Simulation summary

DD-r²SCAN gives S replacing O in alpha-alumina (R-3c) (total spin moment of 1 μB in the +3 charge state and 0 μB in the +2 charge state, with a metastable structure in the +2 charge state) (remark: it has rearranged away from the named sites; one charge is never the lowest (negative U); one vibration describes it poorly; such values missed their lab check) a HR factor, q = +3, starting at the q = +2 geometry of 62, an energy of the effective phonon mode at charge +3, 1D configuration coordinate for the +3/+2 transition of 28 meV, a HR factor, q = +2, starting at the q = +3 geometry of 78, an energy of the effective phonon mode at charge +2, 1D configuration coordinate for the +3/+2 transition of 34 meV and an emission FWHM at 0 K for electron capture in charge state +3 of 0.66 eV.
HISS predicts that S replacing O next to an O-site vacancy in low quartz (silica) (total spin moment of 1 μB in the -1 charge state and 0 μB in the -2 charge state, with a metastable structure in the -1 charge state) (remark: the same atoms are lower as another defect; it has rearranged away from the named sites; one vibration describes it poorly; such values missed their lab check) has a HR factor, q = -1, starting at the q = -2 geometry of 120, an energy of the effective phonon mode at charge -1, 1D configuration coordinate for the -1/-2 transition of 25 meV, a HR factor, q = -2, starting at the q = -1 geometry of 77 and an energy of the effective phonon mode at charge -2, 1D configuration coordinate for the -1/-2 transition of 27 meV.
DFT-HSE06 predicts that an interstitial H atom next to an interstitial N atom in monoclinic hafnium oxide (P21/c) (total spin moment of 0 μB in the +2 charge state and 1 μB in the +1 charge state, with a metastable structure in the +2 charge state) (remark: one charge is never the lowest (negative U); one vibration describes it poorly; such values missed their lab check) has a HR factor, q = +2, starting at the q = +1 geometry of 34, an energy of the effective phonon mode at charge +2, 1D configuration coordinate for the +2/+1 transition of 63 meV and an energy of the effective phonon mode at charge +1, 1D configuration coordinate for the +2/+1 transition of 32 meV.
DD-r²SCAN predicts that Nb replacing Si in beta-silicon nitride (P63/m) (net magnetization 1 μB (q = -2), 0 μB (q = -3)) (remark: one charge is never the lowest (negative U); one vibration describes it poorly; such values missed their lab check) has a HR factor, q = -2, starting at the q = -3 geometry of 37, an energy of the effective phonon mode at charge -2, 1D configuration coordinate for the -2/-3 transition of 53 meV, a HR factor, q = -3, starting at the q = -2 geometry of 21, an energy of the effective phonon mode at charge -3, 1D configuration coordinate for the -2/-3 transition of 42 meV and a PL band width W(0 K) for hole capture by the -3 state of 0.45 eV.